| Compound | Case | Theory | Remark | Result |
|---|---|---|---|---|
| octafluorocyclobutane adsorbed on TiN(111), with a full layer of O in the places of the next N, and H on one O in three | coverage 1.08 per nm², intact | r2SCAN+rVV10 | an idealized termination | shortest hydrogen bond donated by surface O-H groups, H···F distance 2.17 angstrom |
| PhSH adsorbed on β-Si3N4(0001) with 6.0 NH2 and 6.0 NH per nm² | coverage 0.67 per nm², intact | r2SCAN+rVV10 | - | min. d(H···N), H-bond with the adsorbed molecule's S-H as the donor 2.21 angstrom; largest change in d(S–H) from the free to the adsorbed molecule 0.016 angstrom |
| NO on the (101) face of low-cristobalite SiO2 bearing 4.9 single silanol groups per nm² | coverage 0.61 per nm², intact | r2SCAN+rVV10 | - | shortest hydrogen bond donated by surface O-H groups, H···N distance 2.22 angstrom; largest change in d(N–O) from the free to the adsorbed molecule -0.002 angstrom |
| acetylacetone (enol) adsorbed on Si(100)-(2×1), with one NH2 and one H on each dimer, and every NH2 on the same side of the row | coverage 0.85 per nm², intact | r2SCAN+rVV10 | at best metastable, as a reacted form is lower in r2SCAN+rVV10 | shortest hydrogen bond donated by surface N-H groups, H···O distance 2.22 angstrom |
| CH3Cl adsorbed on hydroxylated α-Al2O3(0001), with 15.3 bridging OH per nm² | coverage 0.73 per nm², intact | r2SCAN+rVV10 | - | shortest hydrogen bond donated by surface O-H groups, H···Cl distance 2.40 angstrom; largest change in d(C–Cl) from the free to the adsorbed molecule 0.013 angstrom; largest change in d(C–H) from the free to the adsorbed molecule 0.003 angstrom |